At the PBEsol level, Co2Ag3Cu3 (Amm2) shows an electronic density of states near the Fermi level (within about 0.2 eV) of 1.014 states/eV per atom, a spin polarisation in the vicinity of the Fermi level of -70.86 % and a largest on-site spin moment of 1.542 Bohr magnetons. At the LDA level, PtSn2V2S10 (P-3m1) shows a net magnetization of 0.1 μ_B/atom. At the rev-vdW-DF2 level, V2Nb2S5Se3 (Pm) (spin polarisation off) shows an electronic density of states near the Fermi level (within about 0.4 eV) of 0.624 states/eV per atom and an energy relative to the ferromagnetically initialized configuration of 8.70 meV per V atom. At the r2SCAN level, La2Ir3CuZn4 (P-4m2) shows a volume of 18 Å3/atom.